{"compound": "MnAgRbSe₂", "space_group": "Cmme", "method": "r²SCAN+rVV10 shifted to the HSE06 gap", "refractive index in the long-wavelength limit": 2.36, "optical dielectric constant": 5.57, "optical constant n at 589 nm": 2.56, "Δn(λ → ∞)": 0.100, "Δn at 589 nm": 0.178, "lowest photon energy with direct absorption coefficient α_dir ≥ 1 μm⁻¹ [eV]": 2.75}
{"compound": "Rb₂IBr₈", "space_group": "P1̄", "method": "r²SCAN+rVV10 shifted to the HSE06 gap", "refractive index in the long-wavelength limit": 2.82, "optical dielectric constant": 7.94, "Δn(λ → ∞)": 1.334, "Δn at 589 nm": 2.320, "lowest photon energy with direct absorption coefficient α_dir ≥ 1 μm⁻¹ [eV]": 0.76, "computed energy difference ΔE (absorption onset minus band gap) [eV]": 0.04}
{"compound": "UCoTlSe₃", "space_group": "Cmcm", "method": "r²SCAN+rVV10 shifted to the HSE06 gap", "refractive index in the long-wavelength limit": 2.92, "optical dielectric constant": 8.53, "optical constant n at 589 nm": 3.47, "Δn(λ → ∞)": 0.401, "Δn at 589 nm": 0.866, "lowest photon energy with direct absorption coefficient α_dir ≥ 1 μm⁻¹ [eV]": 1.78}
{"compound": "ZrPu₂Cs₃Te₆", "space_group": "C2/m", "method": "r²SCAN+rVV10 shifted to the HSE06 gap", "refractive index in the long-wavelength limit": 3.28, "optical dielectric constant": 10.7, "optical constant n at 589 nm": 2.71, "Δn(λ → ∞)": 1.571, "Δn at 589 nm": 0.298, "lowest photon energy with direct absorption coefficient α_dir ≥ 1 μm⁻¹ [eV]": 0.60}
{"compound": "BiY₃Li₄Se₈", "space_group": "R3̄m", "method": "r²SCAN shifted to the HSE06 gap", "refractive index in the long-wavelength limit": 2.63, "optical dielectric constant": 6.92, "optical constant n at 589 nm": 2.86, "Δn(λ → ∞)": 0.110, "Δn at 589 nm": 0.153, "Abbe number": 8.9}
{"compound": "NaPb2NpTe4", "space_group": "P2/m", "method": "r²SCAN+rVV10 shifted to the HSE06 gap", "refractive index in the long-wavelength limit": 3.31, "optical dielectric constant": 11.0, "optical constant n at 589 nm": 4.36, "Δn(λ → ∞)": 0.183, "Δn at 589 nm": 0.494, "lowest photon energy with direct absorption coefficient α_dir ≥ 1 μm⁻¹ [eV]": 1.86}
{"compound": "AsTeS₂", "space_group": "P1", "method": "r²SCAN+rVV10 shifted to the HSE06 gap", "refractive index in the long-wavelength limit": 2.84, "optical dielectric constant": 8.09, "optical constant n at 589 nm": 2.64, "Δn(λ → ∞)": 0.656, "Δn at 589 nm": 1.110, "lowest photon energy with direct absorption coefficient α_dir ≥ 1 μm⁻¹ [eV]": 1.58}
{"compound": "Ga₂CaSe₂S₂", "space_group": "Cccm", "method": "r²SCAN shifted to the HSE06 gap", "refractive index in the long-wavelength limit": 2.37, "optical dielectric constant": 5.60, "optical constant n at 589 nm": 2.48, "Δn(λ → ∞)": 0.232, "Δn at 589 nm": 0.274, "Abbe number": 16}
{"compound": "HfSc₂Li₂S₆", "space_group": "C2/m", "method": "r²SCAN shifted to the HSE06 gap", "refractive index in the long-wavelength limit": 2.51, "optical dielectric constant": 6.29, "optical constant n at 589 nm": 2.70, "Δn(λ → ∞)": 0.221, "Δn at 589 nm": 0.304, "lowest photon energy with direct absorption coefficient α_dir ≥ 1 μm⁻¹ [eV]": 3.30}
{"compound": "C₁₄H₁₂ClNO₂", "space_group": "P1̄", "method": "r²SCAN+rVV10 shifted to the HSE06 gap", "refractive index in the long-wavelength limit": 1.84, "optical dielectric constant": 3.37, "optical constant n at 589 nm": 1.92, "Δn(λ → ∞)": 0.450, "Δn at 589 nm": 0.548, "Abbe number": 12}
{"compound": "Ruddlesden–Popper Fe₂Tb₂SrO₇", "method": "r²SCAN+U shifted to the HSE06 gap", "refractive index in the long-wavelength limit": 2.10, "optical dielectric constant": 4.41, "optical constant n at 589 nm": 2.17, "Δn(λ → ∞)": 0.001, "Δn at 589 nm": 0.006, "Abbe number": 22}
{"compound": "MgAs₂S₄", "space_group": "C2/m", "method": "r²SCAN+rVV10 shifted to the HSE06 gap", "refractive index in the long-wavelength limit": 2.90, "optical dielectric constant": 8.39, "optical constant n at 589 nm": 3.06, "Δn(λ → ∞)": 0.513, "Δn at 589 nm": 0.977, "lowest photon energy with direct absorption coefficient α_dir ≥ 1 μm⁻¹ [eV]": 1.11}
{"compound": "LuKP₂S₆", "space_group": "P1̄", "method": "r²SCAN shifted to the HSE06 gap", "refractive index in the long-wavelength limit": 2.24, "optical dielectric constant": 5.02, "optical constant n at 589 nm": 2.33, "Δn(λ → ∞)": 0.213, "Δn at 589 nm": 0.239, "Abbe number": 18}
{"compound": "trichloroethane (C₂H₃Cl₃)", "space_group": "P2₁/c", "method": "r²SCAN+rVV10 shifted to the HSE06 gap", "refractive index in the long-wavelength limit": 1.68, "optical dielectric constant": 2.81, "optical constant n at 589 nm": 1.69, "Δn(λ → ∞)": 0.141, "Δn at 589 nm": 0.149, "Abbe number": 53}
{"compound": "Ta₄Cu₃AgO₁₂", "space_group": "Im3̄", "method": "r²SCAN shifted to the HSE06 gap", "refractive index in the long-wavelength limit": 2.78, "optical dielectric constant": 7.71, "optical constant n at 589 nm": 2.63, "lowest photon energy with direct absorption coefficient α_dir ≥ 1 μm⁻¹ [eV]": 1.33, "computed energy difference ΔE (absorption onset minus band gap) [eV]": 0.08, "lowest photon energy with direct absorption coefficient α_dir ≥ 10 μm⁻¹ [eV]": 1.59}
{"compound": "Cr₂ZnSrO₈", "space_group": "R3̄", "method": "r²SCAN shifted to the HSE06 gap", "refractive index in the long-wavelength limit": 2.17, "optical dielectric constant": 4.71, "optical constant n at 589 nm": 2.26, "Δn(λ → ∞)": 0.055, "Δn at 589 nm": 0.065, "Abbe number": 17}